Simulation summary

GaSc3Y2N6 [C2/m] by PET-MAD-S 1.6 (machine-learned potential) → formation energy -1.72 eV/atom
NiTi2Si2 [P4/mbm] by DFT-HSE06 → formation energy -0.79 eV/atom
1T-PdSe2, isolated sheet, 1 monolayer by BEEF-vdW (remark: doubtful: it includes the strain energy of another functional's geometry) → formation energy -0.13 eV/atom
Sn2TeSe6 [C2/m], isolated sheet, 1 monolayer by rVV10 → formation energy -0.09 eV/atom
Nb4BC7 [P-6m2] by RPA@r2SCAN → formation energy 0.51 eV/atom
SnGe3Se8 [C2] by DFT (LDA) (remark: doubtful: it includes the strain energy of another functional's geometry) → formation energy -0.19 eV/atom
CuClI [C2/m], isolated sheet, 1 monolayer by DFT (LDA) (remark: doubtful: it includes the strain energy of another functional's geometry) → formation energy -0.51 eV/atom
Ti3Hf4N7 [R3m] by vdW-DF2 (remark: doubtful: it includes the strain energy of another functional's geometry) → formation energy -1.62 eV/atom
MoVSe4 [Pm], sheet, 1 layer by rev-vdW-DF2 → formation energy -0.60 eV/atom
ThCr2Si2-type Co2RbSe2 by r2SCAN+rVV10 → formation energy -0.61 eV/atom
Al3CoTi4 [Cm] by DFT-HSE06 (remark: doubtful: it includes the strain energy of another functional's geometry) → formation energy -0.19 eV/atom
CuAg4 [P4/mmm] by DFT (LDA) (remark: doubtful: it includes the strain energy of another functional's geometry) → formation energy 0.06 eV/atom
Ag2Te2S [C2/m] by DFT (LDA) (remark: doubtful: it includes the strain energy of another functional's geometry) → formation energy 0.01 eV/atom
Al3B3N3SbP2 [P31m] by DFT-r2SCAN → formation energy -0.69 eV/atom
CoMn3Se4 [P-43m] by DFT-PBEsol (remark: not the ground state; doubtful) → formation energy -0.24 eV/atom
SnAu3Pd4 [I4/mmm] by rev-vdW-DF2 (remark: doubtful: it includes the strain energy of another functional's geometry) → formation energy -0.20 eV/atom